We ran LAK on r²SCAN geometries on an In atom (neighbours O at 2.05, 2.06, 2.07 and 2.11 Å; nearest metal In at 3.32 Å; 2.23 Å from the defect) at an O vacancy (charge +2; the missing O was bonded to 3 In; nearest metals In at 2.1 Å, In at 2.2 Å, In at 2.5 Å, In at 3.4 Å and In at 3.8 Å) in In$_{2}$O$_{3}$ (amorphous) (remark: such values missed their lab check, which had only other elements; a learned potential made the glass) and found that its ¹¹⁵In C_Q is 315 MHz and its EFG asymmetry parameter η is 0.37.
When an In atom (bonded to 5 O and 1 H; to 6 O without the defect; 2.14 Å from the defect) at an O vacancy holding one H (charge +1; as H on metal; the missing O was bonded to 4 In; nearest metals In at 2.0 Å, In at 2.3 Å, In at 2.4 Å, In at 2.5 Å and In at 3.3 Å) in amorphous In-Ga oxide (In:Ga = 2:1) is calculated with HSE06 on r²SCAN geometries (remark: such values missed their lab check, which had only other elements; a learned potential made the glass; includes a lasting rearrangement of the glass), the ¹¹⁵In C_Q is -175 MHz.
When an In atom (bonded to 4 O; to 5 O without the defect; 3.29 Å from the defect) at an O vacancy (charge +2; the missing O was bonded to 2 In and 1 Zn; nearest metals Zn at 2.3 Å, In at 2.5 Å, In at 2.9 Å, Zn at 3.2 Å and In at 3.2 Å) in non-crystalline In-Zn oxide of metal composition In:Zn = 5:1 is calculated with HSE06 on r²SCAN geometries (remark: such values missed their lab check, which had only other elements; a learned potential made the glass), the ¹¹⁵In C_Q is -228 MHz.
When an In atom (bonded to 6 O; 2.66 Å from the defect) at interstitial H (charge -1; as a hydroxyl; nearest metals In at 2.6 Å, In at 2.6 Å, In at 2.7 Å, In at 2.7 Å and In at 3.1 Å) in non-crystalline In-Ga oxide of metal composition In:Ga = 3:1 is calculated with LAK on r²SCAN geometries (remark: such values missed their lab check, which had only other elements; a learned potential made the glass; metals trap two of the electrons, and in HSE06 such forms are almost never as stable as charge +1; includes a lasting rearrangement of the glass), the ¹¹⁵In C_Q is 153 MHz.